1. orthorhombic Co4W2SiGe3 (Amm2): LDA (remark: doubtful: the cell and its end members may not have kept one structure) excess enthalpy over a mechanical mixture of I4/mmm Co2WSi2 and I4/mmm Co2WGe2 0.461 meV atom⁻¹